Computed values

We ran r2SCAN meta-GGA on tin at the silicon position (Sn_Si) in cubic Sc3SiC (space group Pm-3m, cubic) (1 out of 7) and found that its density of states within about 0.4 eV of the Fermi level is 0.427 states/eV per atom.
When Al substituting for Ga in AuGa (space group Pnma) (1 in 16) is calculated with WC, the density of states within about 0.4 eV of the Fermi level is 0.271 states/eV per atom.
We ran HSE06 hybrid DFT on rhombohedral Hf2GeSb (space group R3m, rhombohedral) and found that its density of states within about 0.4 eV of the Fermi level is 0.411 states/eV per atom.
We ran GGA-PBEsol on trigonal Ru3Ir2Co5 (space group P3m1, trigonal) and found that its density of states within about 0.4 eV of the Fermi level is 1.044 states/eV per atom, its spin polarisation near the Fermi level is -13.60 % and its largest spin moment on one atom is 1.790 μB.
We ran HSE06 hybrid DFT on a neutral silicon-on-iridium antisite (Si_Ir) in tetragonal UIrSi3 (space group I4mm, tetragonal) (25-atom simulation cell) and found that its density of states within about 0.4 eV of the Fermi level is 0.361 states/eV per atom, its spin polarisation near the Fermi level is 8.58 %, its net spin moment of the cell is 12.21 μB and its largest spin moment on one atom is 2.291 μB.
We ran r2SCAN meta-GGA on Te substituting for Bi (next to 3 Al and 1 Ga) in GaAlBi2 (space group R3m) (1 in 14) and found that its density of states within about 0.4 eV of the Fermi level is 0.129 states/eV per atom.
We ran r²SCAN+rVV10 on a neutral chromium vacancy (V_Cr) (site 1 of 2) in rhombohedral Cr4BiSe8 (space group R-3m, rhombohedral) (26-atom simulation cell) and found that its density of states within about 0.4 eV of the Fermi level is 0.509 states/eV per atom, its spin polarisation near the Fermi level is 52.57 %, its net spin moment of the cell is 16.82 μB and its largest spin moment on one atom is 3.014 μB.
When tetragonal MoAl (space group P4/nmm, tetragonal) is calculated with r²SCAN+SOC, the density of states within about 0.4 eV of the Fermi level is 0.484 states/eV per atom.
When a neutral V vacancy (site 2 of 2) in ScV2AlO6 (space group R3) (40-atom cell) is calculated with GGA-PBEsol, the density of states within about 0.4 eV of the Fermi level is 0.427 states/eV per atom, the spin polarisation near the Fermi level is 98.15 %, the net spin moment of the cell is 11 μB and the largest spin moment on one atom is 1.415 μB.
We ran r²SCAN+D3(BJ) on a neutral molybdenum vacancy (V_Mo) (site 3 of 3) in monoclinic TiMo3S6Se2 (space group Pm, monoclinic) (24-atom simulation cell) (remark: doubtful: the cell, or its vacuum, may be too small for this result) and found that its density of states within about 0.4 eV of the Fermi level is 0.446 states/eV per atom.
When indium at the aluminum position (In_Al) in tetragonal Y2Cu4AlGe3 (space group P-4m2, tetragonal) (1 out of 4) is calculated with GGA-PBEsol, the density of states within about 0.4 eV of the Fermi level is 0.326 states/eV per atom.
When phosphorus at the antimony position (P_Sb) in hexagonal Ca6PdSb2 (space group P-62m, hexagonal) (1 out of 6) is calculated with GGA-PBEsol, the density of states within about 0.4 eV of the Fermi level is 0.590 states/eV per atom.
When a neutral platinum-on-selenium antisite (Pt_Se) (site 3 of 6) in trigonal TiPt4S4Se6 (space group P3m1, trigonal) (45-atom simulation cell) is calculated with HSE12s, the density of states within about 0.4 eV of the Fermi level is 0.095 states/eV per atom.
We ran r2SCAN meta-GGA on carbon at the oxygen position (C_O) in monoclinic Y4In2O (space group P21/m, monoclinic) (1 out of 4) and found that its density of states within about 0.4 eV of the Fermi level is 0.611 states/eV per atom.
When niobium at the molybdenum position (Nb_Mo) in MAX-phase Mo2GaC (1 out of 16) is calculated with r2SCAN meta-GGA, the density of states within about 0.4 eV of the Fermi level is 0.553 states/eV per atom.
When rhombohedral Ta5Nb3C8 (space group R-3m, rhombohedral) is calculated with rSCAN, the density of states within about 0.4 eV of the Fermi level is 0.326 states/eV per atom.
When orthorhombic AuCu14Al (space group Amm2, orthorhombic) is calculated with r2SCAN meta-GGA, the density of states within about 0.4 eV of the Fermi level is 0.296 states/eV per atom.
We ran vdW-DF2 on AuAl7 (space group Fm-3m) (remark: doubtful) and found that its density of states within about 0.4 eV of the Fermi level is 0.414 states/eV per atom.
We ran DFT-LDA on neutral hydrogen in an interstitial position (H_i) in orthorhombic MnFeAl12 (space group Amm2, orthorhombic) (28-atom simulation cell) and found that its density of states within about 0.4 eV of the Fermi level is 0.316 states/eV per atom.
When Ir substituting for Ru in L12 NbRu3 (space group Pm-3m) (1 in 24) is calculated with r2SCAN meta-GGA, the density of states within about 0.4 eV of the Fermi level is 1.028 states/eV per atom.
We ran HSE06 hybrid DFT on tetragonal BaLaTi2O5 (space group P4/mmm, tetragonal) and found that its density of states within about 0.4 eV of the Fermi level is 0.279 states/eV per atom.
When YHf5N6 (space group C2/m) is calculated with r²SCAN+SOC, the density of states within about 0.4 eV of the Fermi level is 0.294 states/eV per atom.
We ran GGA-PBEsol on monoclinic TiMo6Al (space group C2/m, monoclinic) and found that its density of states within about 0.4 eV of the Fermi level is 0.717 states/eV per atom.
When CoCuAu4Sn8 (space group P-1) is calculated with optB88-vdW, the density of states within about 0.4 eV of the Fermi level is 0.433 states/eV per atom.